Computed values

crystal	space group	system	method	remark	E_form [eV]
PdRh3Y4	P4/mmm	neutral rhodium monovacancy (V_Rh) (site 1 of 3), 32-atom supercell, referenced to the pure elements	r2SCAN	-	1.65
BaInTeO6	P312	neutral In interstitial, 27-atom cell, from the pure elements	PBEsol	-	-6.13
Mo2N6V3Zr	P3m1	neutral vanadium monovacancy (v_V) (site 2 of 3), 48-atom supercell, referenced to the pure elements	r2SCAN+SOC	doubtful: it includes the strain energy of another functional's geometry	3.03
In6Zr	Fm-3m	neutral indium monovacancy (V_In), supercell size: 28 atoms, chemical potential limit: In-rich	r2SCAN	-	0.04